DFT results

## Ac5SiSe4 (I4/m)
r²SCAN+rVV10 results
Wulff shape elongation: 1
flatness of the equilibrium crystal shape: 1.003
mean surface energy of the equilibrium morphology: 0.76 J m-2
formation energy E_f of 5 nm NPs: -1.732 eV atom⁻¹
Wulff shape sphericity Ψ: 0.85

## L21 GaHfNi₂
r²SCAN+rVV10 results
Wulff shape elongation: 1
flatness of the equilibrium crystal shape: 1
mean surface energy of the equilibrium morphology: 2.115 J m-2
formation energy E_f of 5 nm NPs: -0.336 eV atom⁻¹
Wulff shape sphericity Ψ: 0.93

## Gd2NiRu3 (R-3m)
r2SCAN results
Wulff shape elongation: 1
flatness of the equilibrium crystal shape: 1.08
mean surface energy of the equilibrium morphology: 1.876 J m-2
formation energy E_f of 5 nm NPs: -0.044 eV atom⁻¹
Wulff shape sphericity Ψ: 0.98

## ZnLa₃O (Imma)
r²SCAN+rVV10 results
Wulff shape elongation: 1.04
flatness of the equilibrium crystal shape: 1.01
largest {hkl} Wulff area fraction: 18 %
mean surface energy of the equilibrium morphology: 1.094 J m-2
formation energy E_f of 5 nm NPs: -1.168 eV atom⁻¹
Wulff shape sphericity Ψ: 0.97

## NbBa₂Li₃N₄ (C2/c)
r²SCAN+rVV10 results
Wulff shape elongation: 1.06
flatness of the equilibrium crystal shape: 1.282
largest {hkl} Wulff area fraction: 30 %
mean surface energy of the equilibrium morphology: 0.94 J m-2
formation energy E_f of 5 nm NPs: -0.914 eV atom⁻¹
Wulff shape sphericity Ψ: 0.91

## ZnTi₃N (Cmcm)
r2SCAN results
Wulff shape elongation: 1.04
flatness of the equilibrium crystal shape: 1.168
largest {hkl} Wulff area fraction: 30 %
mean surface energy of the equilibrium morphology: 2.17 J m-2
formation energy E_f of 5 nm NPs: -0.772 eV atom⁻¹
Wulff shape sphericity Ψ: 0.94

## hexagonal NbSi₂
r2SCAN results
Wulff shape elongation: 1.09
flatness of the equilibrium crystal shape: 1
mean surface energy of the equilibrium morphology: 2.01 J m-2
formation energy E_f of 5 nm NPs: -0.306 eV atom⁻¹
Wulff shape sphericity Ψ: 0.95

## Ba₄O₃H₂ (Cmce)
r2SCAN results
Wulff shape elongation: 1.1
flatness of the equilibrium crystal shape: 1.072
largest {hkl} Wulff area fraction: 33 %
mean surface energy of the equilibrium morphology: 0.48 J m-2
formation energy E_f of 5 nm NPs: -1.938 eV atom⁻¹
Wulff shape sphericity Ψ: 0.92

## Al₈Cu₄Ho (I4/mmm)
r²SCAN+rVV10 results
Wulff shape elongation: 1.04
flatness of the equilibrium crystal shape: 1
largest {hkl} Wulff area fraction: 32 %
mean surface energy of the equilibrium morphology: 1.42 J m-2
formation energy E_f of 5 nm NPs: -0.174 eV atom⁻¹
Wulff shape sphericity Ψ: 0.96

## Th₄SiS₃ (I4/mmm)
r²SCAN+rVV10 results
Wulff shape elongation: 1.05
flatness of the equilibrium crystal shape: 1
mean surface energy of the equilibrium morphology: 1.16 J m-2
formation energy E_f of 5 nm NPs: -1.519 eV atom⁻¹
Wulff shape sphericity Ψ: 0.84
{001} Wulff area fraction: 26.8 %

## RhNb (Pmma)
r2SCAN results
Wulff shape elongation: 1.02
flatness of the equilibrium crystal shape: 1.04
largest {hkl} Wulff area fraction: 16.1 %
mean surface energy of the equilibrium morphology: 2.39 J m-2
formation energy E_f of 5 nm NPs: -0.152 eV atom⁻¹
Wulff shape sphericity Ψ: 0.95

## Zr₂Te₃ (R-3)
r²SCAN+rVV10 results
remark: with most of the surface rearranged
Wulff shape elongation: 1.06
flatness of the equilibrium crystal shape: 1
largest {hkl} Wulff area fraction: 38 %
mean surface energy of the equilibrium morphology: 0.71 J m-2
formation energy E_f of 5 nm NPs: -0.914 eV atom⁻¹
Wulff shape sphericity Ψ: 0.92

## HgMgLa (P-62m)
r²SCAN+rVV10 results
Wulff shape elongation: 1.03
flatness of the equilibrium crystal shape: 1
largest {hkl} Wulff area fraction: 39 %
mean surface energy of the equilibrium morphology: 1.074 J m-2
formation energy E_f of 5 nm NPs: -0.266 eV atom⁻¹
Wulff shape sphericity Ψ: 0.97

## As₄Se₃ (R-3m)
r²SCAN+D4 results
Wulff shape elongation: 1
flatness of the equilibrium crystal shape: 2.81
largest {hkl} Wulff area fraction: 55 %
mean surface energy of the equilibrium morphology: 0.27 J m-2
formation energy E_f of 5 nm NPs: -0.004 eV atom⁻¹
Wulff shape sphericity Ψ: 0.77

## Sn₃La₄ (I-43d)
r²SCAN+rVV10 results
Wulff shape elongation: 1
flatness of the equilibrium crystal shape: 1
mean surface energy of the equilibrium morphology: 1.08 J m-2
formation energy E_f of 5 nm NPs: -0.665 eV atom⁻¹
Wulff shape sphericity Ψ: 0.99
{100} Wulff area fraction: 11.3 %

## MgCu₂SiS₄ (I-42m)
r²SCAN+rVV10 results
remark: with most of the surface rearranged
Wulff shape elongation: 1
flatness of the equilibrium crystal shape: 1.31
largest {hkl} Wulff area fraction: 28 %
mean surface energy of the equilibrium morphology: 0.772 J m-2
formation energy E_f of 5 nm NPs: -0.734 eV atom⁻¹
Wulff shape sphericity Ψ: 0.95